[r2SCAN] V5SiC2 (space group Cmcm): calculated density = 5.69 g/cm^3, decomposition energy ΔEd (compound minus competing phases) = 29 meV/atom, E_coh = 6.00 eV per atom, total density of states (TDOS) at EF = 0.45 per eV per atom
[r2SCAN] Rh2Ge (space group Fm-3m): calculated density = 9.97 g/cm^3, decomposition energy ΔEd (compound minus competing phases) = 60 meV/atom, E_coh = 5.33 eV per atom, total density of states (TDOS) at EF = 0.59 per eV per atom; vs measured: Rh2Ge (Pnma): density 11.4 g/cm³ (experimental, not X-ray)
[r2SCAN] hexagonal rhenium diboride: calculated density = 12.68 g/cm^3, decomposition energy ΔEd (compound minus competing phases) = -91 meV/atom, E_coh = 7.03 eV per atom, total density of states (TDOS) at EF = 0.20 per eV per atom; vs measured: density 12.68 g/cm³ (hexagonal, theoretical density from lattice)
[r2SCAN] BaPt2Sb2 (space group C2/m): calculated density = 10.51 g/cm^3, decomposition energy ΔEd (compound minus competing phases) = -35 meV/atom, E_coh = 4.60 eV per atom, total density of states (TDOS) at EF = 0.50 per eV per atom
[r2SCAN] MoGe63 (space group P-43m): calculated density = 5.29 g/cm^3, decomposition energy ΔEd (compound minus competing phases) = 46 meV/atom, E_coh = 3.87 eV per atom, total density of states (TDOS) at EF = 0.00 per eV per atom
[r2SCAN] Mg2Ag6In (space group P42/mnm): calculated density = 8.30 g/cm^3, decomposition energy ΔEd (compound minus competing phases) = 8 meV/atom, E_coh = 2.68 eV per atom, total density of states (TDOS) at EF = 0.28 per eV per atom
[r2SCAN] Cu4InP10 (space group R3m): calculated density = 4.15 g/cm^3, decomposition energy ΔEd (compound minus competing phases) = 31 meV/atom, E_coh = 3.62 eV per atom, total density of states (TDOS) at EF = 0.31 per eV per atom
[r2SCAN] Zr36In18N18F (space group P-6m2), no spin: calculated density = 7.38 g/cm^3, E_coh = 5.83 eV per atom, total density of states (TDOS) at EF = 0.396 per eV per atom